First-principles data

β-Ga2O3 (C2/m) with Bi on 1.67% of the Ga sites (6.3×10²⁰ cm⁻³), periodic array of neutral dopants, site beside 6 O, at the undoped r2SCAN lattice, no spin-orbit coupling / TASK on r2SCAN geometries (remark: not checked against measurements; other states lie between the host-like edges) / energy separation of filled and empty bands in the doped crystal at the calculated k-points 2.839 eV
bare rutile TiO2(110), C atom (in C2H5; bonded to 3 H and C) of the adsorbed product of the step ZnEt2 → ZnEt* + Et*, coverage 0.87 per nm² / r2SCAN ΔSCF on r2SCAN+rVV10 geometries (remark: not checked against measurements; the product may have lower forms) / C 1s binding energy shift vs. C bonded to 3 H and C in gas-phase DEZ -0.45 eV / initial-state part of the C 1s shift (relative to C bonded to 3 H and C in gaseous ZnEt2) 1.01 eV / final-state effect on the C 1s BE shift relative to C bonded to 3 H and C in gaseous ZnEt2 -1.46 eV
MoC (P-6m2), Fe dissolved, chemical potentials bounded by the elemental phases or spontaneous vacancy formation, competing compounds not considered / optB86b-vdW on r2SCAN geometries (remark: the same calculation in r2SCAN missed its lab check; this route is in doubt) / Q (V_C mechanism, equilibrium, Mo-rich, from the most stable site) 6.19 eV / C-rich equilibrium activation enthalpy of diffusion via V_C, with its most stable site as the zero of energy 7.54 eV
HfO2 in the orthorhombic Pbcn structure with 12.5% Y and 6.25% Mo substitution on the cation sublattice, fully relaxed Hf26Y4Mo2O64 supercell, one special quasi-random structure / r2SCAN+rVV10 (remark: not checked against measurements) / minimum pseudocubic lattice parameter 4.956 Å / intermediate axis length of the pseudocubic unit cell 5.207 Å / largest of the three pseudocubic cell lengths 5.710 Å